First-principles data

When a N–Ge defect pair (N_{O}–Ge_{Si}) in alpha-quartz SiO2 (P3_221) (C1 geometry, q = 0) is calculated with RPBE at r²SCAN's lattice, the d(N–Si) at the defect is 1.729 Å.

When an O atom (bonded to 2 In, 1 Ga and 1 Zn; 2.80 Å from the defect) at interstitial H (charge +1; as a hydroxyl; nearest metals Zn at 2.5 Å, Ga at 2.5 Å, In at 2.6 Å, Zn at 2.6 Å and In at 2.9 Å) in amorphous InGaZnO4 is calculated with LAK on r²SCAN geometries (remark: such values missed their lab check; a learned potential made the glass; includes a lasting rearrangement of the glass), the C_Q(¹⁷O) is 1.82 MHz.

When the reaction Si-F + HF → Si-F + HF of one molecule with one Si-F bond in fluorinated silica glass (SiOF) at 7 at.% F (simulated as Si36F8O68) (F bound to 1 Si is displaced from Si with 1 F and 3 O ligands, at a single representative 1.59 Å bond) is calculated with r²SCAN+rVV10 (remark: the glass is a bond-switching model), the ZPE correction to the energy of the unreacted molecule next to the bond (relative to the free gas and bare glass) is 0.06 eV and the ZPE correction to the TS energy (relative to the gas-phase molecule and the empty glass) is 0.00 eV.

We ran detailed balance with unit sticking on rev-vdW-DF2 on MoF6/Mo(111) (remark: this method missed its lab check on binding energies) and found that its log10(k_des/s⁻¹) at 200 °C is -20.0, its log10(k_des/s⁻¹) at 300 °C is -14.1 and its log10(k_des/s⁻¹) at 400 °C is -10.0.

We ran PBEsol on r²SCAN+rVV10 geometries on La in place of Al at the 180° domain wall on (11-20) in wurtzite AlN (the armchair inversion boundary, charge 0, one defect per 107 Å² of wall) (remark: not checked against measurements; a deeper place may be missing) and found that its defect–domain-wall binding energy (positive = attractive) is 0.041 eV.

We ran ωB97X-D3(BJ) on gaseous HfHF3 and found that its electric dipole moment is 0.04 D.

When w-AlN with 6.25% Si and 2.08% compensating vacancies on the cation sublattice ((0001) film, biaxial strain ε = +1%, one quasi-random cation arrangement in an Al44Si3N48 cell) is calculated with LDA (remark: not checked against measurements), the c-axis longitudinal acoustic velocity with piezoelectric stiffening is 10.61 km s⁻¹.

We ran transition-state theory on optB88-vdW//r²SCAN+rVV10 on tricarbonyl(trimethylenemethane)ruthenium adsorbed on a full inhibitor layer of 2,2,6,6-tetramethyl-3,5-heptanedione (enol) (bound by Hthd + NH2* → C11H19O2* + NH3; 1.7 per nm²), less one molecule per cell, on amorphous Si3N4 with 4.3 NH2 and 4.3 NH per nm² (1.16 nm² cell) (remark: not checked against measurements; one patch of a glass that a learned potential made; the reference layer relaxed to a lower form; the slab has a lower form; with estimated vibrations) and found that its activation energy for molecular desorption from the Arrhenius equation at 250 °C is 0.84 eV, its common logarithm of k_des in s⁻¹ for the molecularly adsorbed species leaving intact at 150 °C is 7.5, its common logarithm of k_des in s⁻¹ for the molecularly adsorbed species leaving intact at 250 °C is 9.5 and its common logarithm of k_des in s⁻¹ for the molecularly adsorbed species leaving intact at 350 °C is 10.7.

When Zr on In's site in zinc-blende InP (F-43m) (charge +1, no free-carrier scattering, 1e20 defects/cm³) is calculated with PBEsol (partly with r²SCAN force constants) + T-matrix and Boltzmann transport (remark: the same calculation in r2SCAN missed its lab check on dopants that give free carriers; the defect's scattering is probably a little low), the κL (300 K, defect IFC perturbation only) is 23.6 W m⁻¹ K⁻¹.

When rutile TiO2 with 2 Al for Ti and 1 O vacancy in 8 formula units (lowest arrangement found, (100) film clamped to the lattice of RuO2, space group P1, the ideal rutile cell's axes) is calculated with GGA-PBEsol (remark: not checked against measurements; functionals give different space groups; the cell is polar, so this may be a frozen ferroelectric's response; undoped rutile TiO2 comes out much too soft; includes local shifts around the defects), the ionic polarisation using formal charges is 19.0 μC/cm².

When the electron-attachment-induced cleavage of vapor-phase BCl(PH3) into neutral B(PH3) and the atomic chlorine anion is calculated with B2GP-PLYP-D3(BJ)//ωB97X-D3(BJ) (remark: not checked against measurements; a ground state's spin is unsure; the neutral has a lower form), the thermochemical onset at 0 K is 1.26 eV.

When the Br + Rb system (two neutral atoms in free space) (lowest electronic state found, relative to the separated-atom limit) is calculated with scalar-relativistic MP2 (remark: not checked against measurements), the energy relative to the separated atoms at R = 1.2 Å is 82.53 eV, the energy relative to the separated atoms at R = 1.3 Å is 56.89 eV, the energy relative to the separated atoms at R = 1.4 Å is 40.04 eV, the energy relative to the separated atoms at R = 1.5 Å is 28.79 eV, the energy relative to the separated atoms at R = 1.6 Å is 20.52 eV and the energy relative to the separated atoms at R = 1.8 Å is 9.021 eV.